Calculated properties

Q: What does scalar-relativistic r2SCAN give for an isolated neutral Sb–Tl atom pair (lowest electronic state found, spin-unrestricted)?
A: The ⟨S**2⟩ at r = 1.5 Å is 0.00, the ⟨S**2⟩ at r = 1.6 Å is 0.00, the ⟨S**2⟩ at r = 1.8 Å is 0.00, the ⟨S**2⟩ at r = 2 Å is 0.00, the ⟨S**2⟩ at r = 2.2 Å is 2.01 and the ⟨S**2⟩ at r = 2.4 Å is 2.01.

Q: What does scalar-relativistic r2SCAN give for an isolated neutral Xe–Hg atom pair (lowest electronic state found, spin-unrestricted)?
A: The ⟨S**2⟩ at r = 0.4 Å is 6.01, the ⟨S**2⟩ at r = 0.45 Å is 6.01, the ⟨S**2⟩ at r = 0.5 Å is 2.01, the ⟨S**2⟩ at r = 0.6 Å is 6.01, the ⟨S**2⟩ at r = 0.7 Å is 2.01 and the ⟨S**2⟩ at r = 0.8 Å is 6.01.

Task: estimate the scalar-relativistic r2SCAN result for an isolated neutral He–Ta atom pair (lowest electronic state found, spin-unrestricted).
Answer: ⟨S**2⟩ at r = 0.8 Å 3.77, ⟨S**2⟩ at r = 0.9 Å 3.77, ⟨S**2⟩ at r = 1 Å 3.77, ⟨S**2⟩ at r = 1.1 Å 3.77, ⟨S**2⟩ at r = 1.2 Å 3.77 and ⟨S**2⟩ at r = 1.3 Å 3.77

Q: What does scalar-relativistic r2SCAN give for an isolated pair of neutral P and Kr atoms (lowest electronic state found, spin-unrestricted)?
A: The ⟨S**2⟩ at r = 0.2 Å is 0.75, the ⟨S**2⟩ at r = 0.25 Å is 3.75, the ⟨S**2⟩ at r = 0.3 Å is 3.76, the ⟨S**2⟩ at r = 0.35 Å is 3.76, the ⟨S**2⟩ at r = 0.4 Å is 3.76 and the ⟨S**2⟩ at r = 0.45 Å is 3.75.